Computed values

Formula, Symmetry, Case, Method, Result
SrTi3Au5, Imma, -, r2SCAN, computed Eg 0.0 eV
LiNiO2, P21/c, -, r2SCAN+U, maximum local magnetic moment 0.99 Bohr magnetons; magnetisation μ0M 0.00 T; energy advantage of parallel spin alignment over the best alternative arrangement -3 meV per magnetic atom
SrNi₂Si, No. 59, -, r2SCAN, calculated density 5.28 g/cm^3; E_coh 4.45 eV per atom; N(EF) 0.335 per eV per atom
Mn₂Pd₂B, No. 123, -, "a learned potential, on a structure that the potential relaxed and DFT didn't", "volume after relaxation with a machine-learning interatomic potential instead of DFT 13.92 Å³/atom; formation energy from a machine-learning potential on its own relaxed structure without DFT relaxation -0.110 eV per atom; ML-potential decomposition energy (negative if stable, structure relaxed by the potential and not by DFT) 343 meV atom⁻¹"
Sr₃LaFe₄Zn₄As₈, No. 99, "double counting: fixed, bands: r2scan, kelvin: 600", "r2SCAN+DMFT at 600 K with a fixed double counting, paramagnetic", DMFT bandgap Eg in the PM phase 0.0 eV; largest dynamically screened local magnetic moment along a single axis in the paramagnetic phase (DMFT) 1.13 Bohr magnetons; largest instantaneous local magnetic moment along one axis from DMFT 2.13 Bohr magnetons
Co₇Ni(211) surface, No. 225, -, r2SCAN, surface energy 2.6 J/m^2
SnV₂O₅, No. 14, -, r2SCAN+U+rVV10, maximum local magnetic moment 1.49 Bohr magnetons; magnetisation μ0M 0.00 T; energy advantage of parallel spin alignment over the best alternative arrangement -8 meV per magnetic atom
Ti₃Mn₄Al, No. 123, -, r2SCAN, volume 14 Å³/atom